Calculated properties

compound	functional	remark	reaction energy (each species adsorbed separately) [eV]
ligand-elimination step MoBr* + H* → Mo* + HBr* on Mo(321)	RPBE//rev-vdW-DF2	this method puts whole depositions too far uphill	2.72
dissociation of adsorbed CH3CH2C(O)CHCCHCHCH into adsorbed CH3CHC(O)CHCCHCHCH and H on Ru(0001)	optB88-vdW//rev-vdW-DF2	not checked against measurements	-0.51